* InGa2BSb3P in Cm, +2% biaxial strain in the (010) plane: PET-OMat-S (machine-learned potential) total energy per atom referenced to zero strain 6.176 meV/atom, half-trace of the in-plane stress tensor (compression negative) 1.864 GPa
* Be₂FrBO₃F₂ in R32, #155, +2% (0001) biaxial strain, out-of-plane dimension fixed: BEEF-vdW total energy per atom referenced to zero strain 7.247 meV/atom, half-trace of the in-plane stress tensor (compression negative) 4.111 GPa